Simulation summary

Formula	Space group	Functional	Magnetization M [μB per atom]
AgVOF5	#75	r2SCAN+U+rVV10	0.0
alpha-quartz GeO2	P3121	DFT (PBE)	0.0
PbLuS2	R-3m	r2SCAN meta-GGA	0.0
Cs2Ag2GeTe4	Ibam	r2SCAN+rVV10	0.0
cesium hexafluorovanadate(V)	#216	r2SCAN+rVV10	0.0
Mn6RhAl3	#166	r2SCAN meta-GGA	0.7
HfOsGe	#46	r2SCAN meta-GGA	0.0
RbBiMgMnO6	#149	r2SCAN+rVV10	0.0
D022 tantalum trialuminide	-	r2SCAN meta-GGA	0.0
potassium ferrite	#33	r2SCAN+U+rVV10	0.0
KCd4Bi3	#123	r2SCAN meta-GGA	0.0
LaCo2	P6/mmm	r2SCAN meta-GGA	0.0
FeP2O6	#121	r2SCAN+U	0.0
CsPbO(CO3)	#6	r2SCAN meta-GGA	0.0
Na2CoOTe	#46	r2SCAN meta-GGA	0.0
κ-carbide Co3AlC	-	r2SCAN meta-GGA	0.6
rutile zinc fluoride	-	DFT (PBE)	0.0
Li2NiFeO4	#13	r2SCAN+U	0.5
Nb2Ir2BeGa2	I-42d	DFT (PBE)	0.0
Lu2Ir3Si5	Ibam	r2SCAN meta-GGA	0.0
SrMg2Bi2	P-3m1	HSEsol	0.0
Cu2N2IBr	Pmn21	r2SCAN meta-GGA	0.0
FeAlO2(OH)2	Fdd2	r2SCAN+U	0.0
BeP2O6	I-42d	r2SCAN meta-GGA	0.0
MnB2O4	#97	r2SCAN+U	0.0
MgFe2F6	P-1	r2SCAN+U	0.4
CuBe3S4	#115	r2SCAN+rVV10	0.0
BaOs2As2	#139	DFT (PBE)	0.0
Li3Ni2SbO6	#12	r2SCAN+U	0.0
K2SnO2F2	#139	r2SCAN+rVV10	0.0
EuMg	#221	r2SCAN meta-GGA	0.0
NaNiTiCl7	#2	DFT (PBE)	0.1